DFT results

[r2SCAN ΔSCF on r2SCAN+rVV10 geometries] amorphous SiO2 with 4.1 Si-CH3 per nm², C atom (in a molecule with no bond to the surface; bonded to 3 H and C; 1.5 Å above the adsorbate-free surface's top heavy atom) of intact adsorbed (3-aminopropyl)triethoxysilane, coverage 0.69 per nm² (remark: not checked against measurements; one small patch, and a learned potential made the glass): core-level C 1s binding-energy shift (relative to C bonded to 3 H and C in gaseous APTES) = -0.71 eV, initial-state part of the C 1s shift (relative to C bonded to 3 H and C in gaseous APTES) = -0.08 eV
[r2SCAN] a-InGaO (In:Ga = 1:1), O atom (bonded to 3 In; 2.84 Å from the defect) at an O vacancy holding one H (charge -1; as H on metal; the missing O was bonded to 1 In and 2 Ga; nearest metals Ga at 2.0 Å, Ga at 2.2 Å, In at 2.3 Å, In at 2.8 Å and In at 3.5 Å) (remark: such values missed their lab check; a learned potential made the glass; metals trap two of the electrons, and in HSE06 such forms are almost never as stable as charge +1; includes a lasting rearrangement of the glass): quadrupole coupling C_Q of ¹⁷O = 5.76 MHz, field-gradient asymmetry η = 0.58